DFT results

Calculations on GeSi4C4Sn in I-4 with DFT-PBEsol yield a formation energy per atom of 0.16 eV atom⁻¹.
Calculations on RbNaZnSe2 in C2/c, No. 15 with DFT-PBEsol yield a formation energy per atom of -0.95 eV atom⁻¹.
Calculations on Ti5WPt4 in P4/mmm with DFT-r2SCAN (remark: doubtful: it includes the strain energy of another functional's geometry) yield a formation energy per atom of -0.75 eV atom⁻¹.
Calculations on Co3Fe in P6_3/mmc, No. 194 with AM05 yield a formation energy per atom of 0.05 eV atom⁻¹.
Calculations on KHCl2 in P2_1/m, No. 11 with RPA@r²SCAN yield a formation energy per atom of -1.38 eV atom⁻¹.
Calculations on B4N3As in Amm2 with PET-OMAD-S (machine-learned potential) yield a formation energy per atom of -0.41 eV atom⁻¹.
With PET-OMat-S (machine-learned potential), we obtain for PbHfN2 in P4/nmm a formation energy per atom of -0.79 eV atom⁻¹.
Calculations on Co4Pd5Ni in P2/m with DFT-r2SCAN (remark: doubtful: it includes the strain energy of another functional's geometry) yield a formation energy per atom of 0.05 eV atom⁻¹.
With RPA@r²SCAN, we obtain for Nb2GaC in R-3m, No. 166 a formation energy per atom of -0.53 eV atom⁻¹.
With BEEF-vdW, we obtain for Ti4MnPd3 in P4/mmm, No. 123 a formation energy per atom of -0.46 eV atom⁻¹.
With MS-PBEl, we obtain for CrMn3 in Pm-3m, No. 221 a formation energy per atom of 0.32 eV atom⁻¹.
With PET-MAD-S 1.6 (machine-learned potential), we obtain for LuGe3 in Cmcm a formation energy per atom of -0.40 eV atom⁻¹.